{"formula": "the gas-phase dissociative ionization e⁻ + SnMeCl2 → SnCl2⁺ + CH3 + 2 e⁻", "xc": "ωB97M-V//ωB97X-D3(BJ)", "remark": "not checked against measurements", "0 K thermochemical limit for the reaction [eV]": 10.91}
{"formula": "clean Ir(111)", "case": "Ga atom (bonded to 3 Cl, and to Ir of the surface) of intact adsorbed GaCl3, areal coverage of 0.98 per square nanometer", "xc": "PBEsol ΔSCF on r2SCAN+rVV10 geometries", "remark": "its lab check passed, but had no case like this; its calibration, in a metal, may not carry over; at best metastable, as a reacted form is lower", "Fermi-referenced Ga 2p3/2 XPS binding energy calibrated to a single measured peak [eV]": 1116.68}
{"formula": "clean W(110)", "case": "reaction MoCl5 → MoCl4* + Cl* at a full inhibitor layer of C6H6 (bound by C6H6 → C6H5* + ½ H2; 2.7 per nm²), 1.48 nm² supercell, gas pressure 10 Pa", "xc": "transition-state theory on r2SCAN+rVV10", "remark": "not checked against measurements; each molecule is taken to wait as the bound ion; from a constrained structure, not a true saddle; the adsorbed precursor is ionized, so this holds only at about one per cell; the inhibitors move aside, over an unknown barrier; the product can fall back, so it assumes a further step that takes 1 s; the rate leaves out the wait in a deeper state, so may be far too fast; the top may be a constrained point on the way into the layer; with estimated vibrations", "common logarithm of the net per-site reaction rate in s⁻¹ at 250 °C, competition from other reactions ignored": 2.3, "common logarithm of the net per-site reaction rate in s⁻¹ at 400 °C, competition from other reactions ignored": 1.3, "common logarithm of the net per-site reaction rate in s⁻¹ at 550 °C, competition from other reactions ignored": -1.2}
{"formula": "gaseous Au(PH3)", "case": "name: (phosphine)gold", "xc": "PBE0-D3(BJ)//ωB97X-D3(BJ)", "remark": "not checked against measurements", "ionization energy without geometry relaxation [eV]": 6.70, "adiabatic ionization energy [eV]": 6.56, "EA (vertical) [eV]": 0.72, "EA_adiab [eV]": 1.39, "vertical detachment energy (VDE) of the anion [eV]": 2.13}
{"formula": "polar o-phase (Pca21) ZrO2 (101) film with 8 layers of metal ions and vacuum on both sides", "case": "c as the polar axis, biaxial strain of +1.5%, OH⁻/H⁺ adsorbed on the positive/negative polar surfaces, 1 each per 38 Å²", "xc": "r2SCAN+rVV10", "remark": "not checked against measurements; sensitive to the arrangement of H; the k-mesh can miss a band edge", "ionisation energy EI on the P+ side [eV]": 6.95, "E_vac − E_VBM at the negative polar surface [eV]": 5.50, "EA of the positively polarized surface [eV]": 3.46, "electron affinity χ of the negatively poled surface [eV]": 2.02, "calculated band gap (counting any surface states) [eV]": 3.49}
{"formula": "scission of surface-bound CF2C(O)CC(CF)O into surface-bound CF2C(O)CCO and CF on Cu(111)", "xc": "optB88-vdW//rev-vdW-DF2", "remark": "not checked against measurements", "reaction energy with each species adsorbed separately [eV]": 0.05}
{"formula": "clean NiSi(010) (Pnma setting, b the shortest axis)", "case": "surface Ni atom (bonded to 4 Si, and to Ga of the adsorbate; 0.1 Å above the adsorbate-free surface's top heavy atom) beside reacted GaEt3 (split into C2H5Ga (on Ni) and 2 × C2H5 (on Si)), areal coverage of 0.89 per square nanometer", "xc": "PBEsol ΔSCF on r2SCAN+rVV10 geometries", "remark": "its lab check passed, but had no case like this; the thin slab distorts; the surface is metastable, as it has a lower form; other products may be lower", "Ni 2p3/2 chemical shift referenced to the substrate's own Ni 2p3/2 line [eV]": -0.41}
{"formula": "amorphous SiO2 with 4.1 OH per 100 Å² of surface", "case": "reaction O-H* + Hf(OiPr)4 → O-Hf(OiPr)3* + iPrOH (Hf(OiPr)4 = tetraisopropoxohafnium), slab cell with a surface area of 1.45 nm²", "xc": "ωB97M-V//r2SCAN+rVV10", "remark": "not checked against measurements; one patch of a glass that a learned potential made; the slab has a lower form", "E(adsorbed products) − E(separated reactants) [eV]": -2.16, "reaction energy including product desorption, relative to the separated reactants [eV]": -1.22, "desorption energy E_des of the gas-phase product [eV]": 0.94}
{"formula": "SrCu2Sb2", "sg": "P4/nmm", "case": "r2SCAN structure", "xc": "LAK + Boltzmann transport with a constant mean free path", "remark": "the same calculation in r2SCAN missed its lab check; so anisotropic that a polycrystal's value can lie far from the mean", "single-band carrier concentration at 295 K from the absolute value of the mean RH [×10²² cm⁻³]": 1.11, "Hall mobility per nm of mean free path at 295 K [cm²/(V s)]": 2.91}
{"formula": "beta-Si3N4", "sg": "P63/m", "case": "Si-on-N antisite defect adjacent to an O interstitial, charge -3, on the N site with 3 Si at 1.73 to 1.74 Å, atom: Si with 4 Si at 2.22 to 2.48 Å, 1 O at 2.70 Å and 3 N at 2.78 to 2.88 Å, part of the defect", "xc": "r2SCAN ΔSCF", "remark": "such values missed their lab check; the frozen core may make Si's shifts 10 to 20% too large", "binding-energy shift of the Si 2p photoemission peak from its position in the defect-free material [eV]": -6.62, "initial-state component of the silicon 2p XPS chemical shift, referenced to the defect-free host [eV]": -5.68, "core-hole screening component of the silicon 2p XPS chemical shift vs. the defect-free crystal [eV]": -0.94}
{"formula": "Mo", "case": "vacancy-mediated Ni diffusion on the Mo sublattice, path: the lowest for long-range travel", "xc": "RPBE", "remark": "the same calculation in PBEsol missed its lab check", "migration volume (positive if pressure raises the barrier) [Å3]": -0.4, "minimum ∂Em/∂ε_biax over orientations, (110) plane, tensile strain positive [meV/%]": -39, "highest slope of migration energy vs. tensile biaxial strain in the (110) plane among hop orientations [meV/%]": 38, "(∂Em/∂ε)_min over orientations, uniaxial stress along [100], tension positive [meV/%]": -14, "max. dE_m/dε over orientations (uniaxial stress ∥ [100], tensile ε > 0) [meV/%]": 11}
{"formula": "pristine TiN(100) compared to amorphous Si3N4 bearing NH2 (4.3 nm⁻²) and NH (4.3 nm⁻²)", "case": "initial uptake of Si2Cl6 with no inhibitor, gas-phase precursor at a pressure of 10 Pa", "xc": "transition-state theory on optB88-vdW//r2SCAN+rVV10 (no better than guessing on published processes)", "remark": "r2SCAN+rVV10 missed its lab check on sticking probabilities; first steps on ideal surfaces, not a film's selectivity; one patch of a glass that a learned potential made; the slab has a lower form; this approach missed its lab check on selectivity; uptake on TiN(100) may be too high", "log10(rate on TiN(100) / rate on Si3N4) at 250 °C": 0.9, "log10(rate on TiN(100) / rate on Si3N4) at 400 °C": 2.1, "log10(rate on TiN(100) / rate on Si3N4) at 550 °C": 2.7}
{"formula": "clean Ru(0001)", "case": "band of the in-plane vibration of H bonded to three Ru (the lower in wavenumber of 2 such; one mode per cell) at the reacting site before the step Me* + H* → CH4 (earlier: CH4 dissociates at a bond to H), A_cell = 1.0 nm²", "xc": "rev-vdW-DF2", "remark": "such values missed their lab check in r2SCAN+rVV10", "harmonic vibrational wavenumber ν̃ [cm^-1]": 709}
{"formula": "entrance-channel complex for gas-phase formation of Ir(SiH2Cl)(CO)3 from IrCl(CO)3 and SiH2 by insertion", "case": "S = 0", "xc": "ωB97X-D3(BJ)", "ΔS with respect to the free reactants at 298 K and 1 bar [J/(mol K)]": -156.5, "C–Si bond length (additional bond between the reactants) [Å]": 2.85, "order of the additional carbon-silicon bond between the two reacting species from Mayer analysis": 0.14, "q_Hirshfeld (first reactant fragment) [e]": -0.14}
{"formula": "anatase TiO2 with 1 In for Ti and 1 Cl for O in 8 formula units", "case": "lowest arrangement found, stress-free, space group P1, the ideal anatase cell's axes a ≤ b, single domain at 0 K and fixed strain", "xc": "DFT-LDA", "remark": "the same calculation in r2SCAN+rVV10 missed its lab check; functionals give different forms of the anatase cell; functionals disagree on how polar it is; the cell is polar, so this may be a frozen ferroelectric's response; one mode may be slightly unstable", "lowest principal value of the static dielectric constant κ": 24.4, "intermediate principal component of the diagonalized static dielectric tensor": 56.6, "static relative permittivity εr (maximum principal value)": 60.8}
{"formula": "a-InGaZnO4 functionalized with OH at 6.9 groups/nm²", "case": "surface Ga atom (bonded to 4 O; 1.6 Å below the adsorbate-free surface's top heavy atom) beside the adsorbed product of the step O-ZnEt* + H2O → O-Zn(OH)* + C2H6 (earlier: ZnEt2 binds at O-H and loses Et as C2H6), areal coverage of 0.86 per square nanometer", "xc": "HSE06 ΔSCF on r2SCAN+rVV10 geometries", "remark": "its lab check passed, but had no case like this; one small patch, and a learned potential made the glass; the surface is metastable, as it has a lower form; the product may have lower forms", "Ga 2p3/2 chemical shift referenced to the substrate's own Ga 2p3/2 line [eV]": 0.55}
{"formula": "monoclinic HfO2", "case": "Mg substituting for Hf, charge 0, C1 symmetry, local vibrational mode: the only one, mainly a stretch of O-O", "xc": "r²SCAN", "remark": "its lab check passed, but had no case like this; may lie within the host's longitudinal optical band", "ω_harm [cm^-1]": 854, "harmonic wavenumber after ¹⁶O → ¹⁸O isotopic substitution of the defect's oxygen [cm^-1]": 830, "harmonic wavenumber after ¹⁶O → ¹⁸O isotope substitution at an O site 1.49 Å from the defect O atom [cm^-1]": 831}
{"formula": "acid hydrolysis of the Si–N bond in the silicon nitride cluster model SiF3-N(SiH3)2 by H3O⁺ in aqueous solution", "case": "3 additional explicit water molecules, 1 M etchant, associative mechanism", "xc": "r2SCAN-D4/SMD//B3LYP-D4", "remark": "this method missed its lab check", "G_rel of the reactant complex (RC) at 25 °C, with the infinitely separated reactants set to zero [kJ/mol]": 36.4, "ΔG_TS1 relative to the sum of the isolated reactants (Si–O bond making, T = 25 °C) [kJ/mol]": 58.1, "ΔG(INT1, adduct) at 25 °C relative to separated reactants [kJ/mol]": 53.3, "free energy of intermediate 2 (an adduct) with respect to the isolated reactants at 25 °C [kJ/mol]": 53.7, "ΔG‡ for H transfer via TS3 measured from the separated reactants at 25 °C [kJ/mol]": 58.8, "free energy of adduct intermediate IM3 with respect to the isolated reactants at 25 °C [kJ/mol]": 30.4}
{"formula": "clean (0001)-oriented α-Al2O3 surface", "case": "C atom (bonded to H and 2 C, and to Al of the surface) of intact adsorbed ZrCp(NMe2)3, areal coverage of 0.73 per square nanometer", "xc": "r2SCAN+rVV10", "remark": "partly dissociated, with a bond stretched by over 18%; at best metastable, as a reacted form is lower", "r(C-H) [Å]": 1.09, "length of the shortest carbon–carbon bond [Å]": 1.41, "d_max(C–C) [Å]": 1.46, "C–Al bond length to the surface [Å]": 2.13, "perpendicular height above the outermost heavy atom of the adsorbate-free substrate [Å]": 2.5}
{"formula": "Ta adatom on a freestanding 2H-WSe2 monolayer", "xc": "dielectric-dependent range-separated hybrid r2SCAN", "highest thermodynamically stable charge state [e]": 1, "lowest thermodynamically stable charge state [e]": -1}
{"formula": "Si4O5N2/Si(001) stack", "case": "mean line of the regular Si atoms inside the amorphous Si4O5N2 in a stack", "xc": "r2SCAN ΔSCF on HSE06 geometries", "remark": "one small model of the interface; the frozen core made Si's shifts 12% too large in test molecules; includes this model's interface dipole", "Si 2p core-electron binding energy shift (ΔCEBE), with the average inside the silicon set to zero [eV]": 3.76}
{"formula": "the aqueous cleavage of the Si-O bond of Si(OH)2F-OSiH3 (a cluster model of SiO2) by HF", "case": "no further explicit waters, etchant at 1 mol/L, associative path", "xc": "LC-ωPBE-D3(BJ)/SMD//B3LYP-D4", "remark": "this method missed its lab check; the change with temperature is unreliable", "log10 of the Eyring rate constant per bond (s⁻¹) at 80 °C and 1 M etchant": -2.0}
{"formula": "wurtzite AlN with Y on 8.33% of the cation sites", "case": "stress-free, one quasi-random Al44Y4N48 cell", "xc": "r2SCAN+rVV10", "low-frequency dielectric constant for E ⊥ c, clamped cell": 8.45, "c-axis static dielectric constant, strain-clamped": 10.26}
{"formula": "amorphous In-Zn-O with In:Zn = 1:3", "case": "O atom (bonded to 1 In and 3 Zn; 3.28 Å from the defect) at interstitial H (charge +1; as a hydroxyl; nearest metals Zn at 2.4 Å, Zn at 2.4 Å, Zn at 2.5 Å, Zn at 2.9 Å and Zn at 2.9 Å)", "xc": "HSE06 on r2SCAN geometries", "remark": "such values missed their lab check; a learned potential made the glass; the sign means little, as η is near 1", "C_Q (e²qQ/h) of ¹⁷O [MHz]": -3.17}